Calculated properties

Q: What does RPBE ΔSCF on r2SCAN+rVV10 geometries give for a surface Cu atom (bonded to 8 Cu, and to Cl of the adsorbate; level with the adsorbate-free surface's top heavy atom; one of 4 alike) beside reacted MoO2Cl2 (split into ClMoO2 (on Cu) and Cl (on Cu)) on pristine Cu(100) (0.99 nm⁻² coverage) (remark: its lab check passed, but had no case like this; other products may be lower)?
A: The binding energy Eb of the copper 2p3/2 level with respect to the Fermi energy after calibration to one experimental line is 932.54 eV and the Cu 2p3/2 binding energy shift relative to the substrate peak is -0.27 eV.